Calculated properties

Within rev-vdW-DF2 on r2SCAN+rVV10 geometries, one Ne atom in amorphous-phase AlN (at one supercell's bottleneck, ringed by 5 Al and 5 N atoms and centred 1.32 Å from the nearest atom of the empty host, with a closest Ne–N contact of 2.22 Å) (remark: not checked against measurements; a learned potential made the glass; bonds of the glass change) is found to have a permeation barrier (highest point on the lowest-barrier path through the glass, relative to the free gas) of 3.84 eV and a diffusion barrier (highest point on the lowest-barrier path through the glass, relative to the lowest-energy site) of 2.63 eV.